N₃Nb₂Ti (space group Immm), ε_biax = +3% in the (100) plane, all other strains zero; r2SCAN; electronic DOS in a window of about ±0.2 eV centered on the Fermi energy: 0.445 states/eV per atom; strain energy E_s: 39.53 meV/atom; half-trace of the in-plane stress tensor (compression negative): 19.01 GPa
AlCu₈ (space group I4/mmm); WC; electronic DOS in a window of about ±0.2 eV centered on the Fermi energy: 0.317 states/eV per atom
NbTa₇ (space group C2/m); MGGAC; electronic DOS in a window of about ±0.2 eV centered on the Fermi energy: 1.289 states/eV per atom
MoNb₆Pd (space group I4/mmm), under biaxial strain of -1% in the (110) plane; SOGGA; electronic DOS in a window of about ±0.2 eV centered on the Fermi energy: 0.772 states/eV per atom
PtPdNi2SiGe3 (space group Pm), -2.4% uniaxial strain along [001], other dimensions held; rSCAN; electronic DOS in a window of about ±0.2 eV centered on the Fermi energy: 0.289 states/eV per atom
GeNi (space group C2/m); SCAN+rVV10; electronic DOS in a window of about ±0.2 eV centered on the Fermi energy: 0.360 states/eV per atom; mean Fermi speed: 6.106 10⁵ m/s; structural energy difference relative to the P213 form: -27.57 meV/atom
Ba2IrCuO6 (space group Fm-3m); PBEsol+SOC; electronic DOS in a window of about ±0.2 eV centered on the Fermi energy: 0.993 states/eV per atom
AlCdZr₂ (space group P4/mmm); LDA; electronic DOS in a window of about ±0.2 eV centered on the Fermi energy: 0.673 states/eV per atom; mean Fermi speed: 3.897 10⁵ m/s